DFT results

With PET-OMat-S (machine-learned potential), we obtain for Cu1 Ga1 Sn1 (Fmmm) a compression modulus of 72 GPa.

With LDA, we obtain for CsK2Sb (Fm-3m) a volume of 36 A^3/atom.